Computed values

crystal	space group	system	theory	result	measured
MoO3	P63cm, No. 185	-	r2SCAN+U	ΔE_f -1.89 eV per atom	MoO3 (Pnma): formation enthalpy -180 kcal/mol, or -1.95 eV/atom
LaBO3	R-3c	atoms: as cut	G₀W₀@r2SCAN	bandgap calculated with G0W0 7.16 eV	-
NiB36N36	C2/m	-	r2SCAN+rVV10	ΔE_f -1.35 eV per atom	-
Ho2O2Te	I4/mmm	-	r2SCAN+rVV10	ΔE_f -3.36 eV per atom	-